Simulation summary

formula; case; theory; remark; isotropic ¹³⁹La hyperfine coupling a [MHz]; axial ¹³⁹La hyperfine coupling b (A∥ = a + 2b) [MHz]
hexagonal La₂O₃; Cr_La, charge 0, spin 3/2, about Cs symmetry, nucleus: La with 7 O at 2.34 to 2.74 Å, 3.38 Å from the atom with the most spin, mean of 3 alike; DD-PBE0 on HSE06 geometries; "hardly checked against measurements for such a metal; the isotropic part lacks core polarization"; 10.3; 0.63